crystal; case; theory; remark; result
zircon (ZrSiO4); B_O, in the growth that favours it most, with chemical potentials relative to the elements of -0.16 eV for B and -4.3 eV for O; r2SCAN with HSE06 band edges; not checked against measurements; "formation energy at the VBM for charge state +3 -6.45 eV; formation energy at the VBM for charge state +2 -2.91 eV; formation energy at the VBM for charge state +1 0.89 eV; formation energy at the VBM for charge state 0 5.42 eV; formation energy at the VBM for charge state -1 9.96 eV; formation energy at the VBM for charge state -2 15.24 eV"
rhodium at the [1-10] tilt Σ3 (112) symmetric coincidence-site-lattice grain boundary in BCC Mo; one solute atom per 0.73 nm²; RPBE; the same calculation in r2SCAN missed its lab check; segregation energy at the preferred site with respect to the substitutional position in bulk Mo (negative = exothermic) -0.51 eV
Si(110), with one F on each top Si atom; "etch step (*Si)SiF3 + Cl(g) → *Si• + SiClF3(g) (Cl• breaking the last Si-Si back bond; once the site has reacted with 2 F2), 1.25 nm² cell"; rev-vdW-DF2//r2SCAN+rVV10; "r2SCAN+rVV10 missed its lab check on barriers; a barrierless path may exist; semilocal DFT tends to lower or remove radicals' barriers; without the halogen atom's spin-orbit coupling"; E_TS relative to the separated reactants -0.08 eV
a single Al adatom on bare TiC(100); unreacted with the surface; r2SCAN+rVV10; this method missed its lab check; energy gain on adsorption of an isolated atom, E(slab) + E(free atom) − E(adatom/slab) 2.88 eV
a-Ga-Zn-O (cation ratio Ga:Zn = 5:1); "Ga atom (neighbours O at 1.83, 1.83, 1.87 and 1.90 Å; nearest metal Ga at 2.89 Å; 3.46 Å from the defect) at interstitial H (charge +1; as a hydroxyl; nearest metals Ga at 2.3 Å, Ga at 2.4 Å, Ga at 2.6 Å, Zn at 2.6 Å and Ga at 3.1 Å)"; LAK on r2SCAN geometries; "such values missed their lab check; a learned potential made the glass"; "NQCC C_Q for Ga-71 24.0 MHz; electric-field-gradient (EFG) asymmetry η 0.53"
rock salt Al0.67Sc0.33N with Ca on 2.08% of the cation sites and Ti on 2.08% of the cation sites; stress-free, one quasi-random Al30Sc16TiCaN48 cell; r2SCAN+rVV10; -; "mean net Bader charge of Al 2.52 e; mean net Bader charge of Sc 1.89 e; mean net Bader charge of Ca 1.36 e; mean net Bader charge of Ti 2.12 e; mean net Bader charge of N -2.28 e"
SiHCl3 adsorption on Si0.5Ge0.5(100), each dimer OH-terminated at Si and H-terminated at Ge, in an alternating (zigzag) arrangement along the row; coverage 0.82 per nm², intact; r2SCAN+rVV10; "not checked against measurements; one random arrangement of the alloy; at best metastable, as a reacted form is lower in r2SCAN+rVV10"; adsorption energy E_ads (negative = exothermic) -0.46 eV
hydroxylated bixbyite Y2O3(111), with 3.1 bridging OH per nm²; band of the antisymmetric C-H stretch of CH3 bonded to Si (6 modes per cell) at the reacting site after the step O-H* + SiMe3(NMe2) → O-SiMe3* + HNMe2, 1.9 nm² cell; GGA-PBEsol; "not checked against measurements; the product may have lower forms; rough, from few k-points"; sum of the two in-plane components of the infrared intensity per cell 48 km/mol
α-Al2O3; (Hf_Al + v_Al) complex, charge -1, spin 1/2, about C1 symmetry, nucleus: Hf with 6 O at 1.89 to 2.23 Å, part of the defect, 7.06 Å from the atom with the most spin; HSE; -; ∫(ρ↑ − ρ↓) dV over the atom's Voronoi cell 0.000 electrons
AlBr3 adsorbed on Al-terminated D023-ZrAl3(110); -; r2SCAN+rVV10//rev-vdW-DF2; the same calculation in rev-vdW-DF2 missed its lab check; "E_ads (negative if bound) -2.46 eV; reaction energy of formation from solid aluminum, gaseous HBr and gaseous H2 -5.59 eV"
a Si vacancy with added H near the interface of SiO2 on Si0.75Ge0.25(001) strained to Si; 3.5 Å into the Si0.75Ge0.25 from interface 1; HISS; "one site in one model; shallow levels aren't counted; a nearby site is lower; the defect moves or rebonds away from this site"; "energetically favoured charge state with E_F at the top of the Si0.75Ge0.25 valence band 0.00 e; lowest-energy charge state with the Fermi level at the Si0.75Ge0.25 CBM -1 e"
hydroxylated m-HfO2(-111) with 2.3 terminal OH, 2.3 bridging OH and 2.3 H2O per nm²; reaction O-H* + Hf(NMe2)4 → O-Hf(NMe2)3* + HNMe2 (first ligand exchange), 1.31 nm² cell; RPBE//r2SCAN+rVV10; "r2SCAN+rVV10 missed its lab check on barriers; a barrierless path may exist"; "reaction barrier with respect to the adsorbed initial state 0.00 eV; energy of the transition state with respect to the infinitely separated reactants 2.57 eV; transition-state energy relative to the adsorbed products 0.93 eV"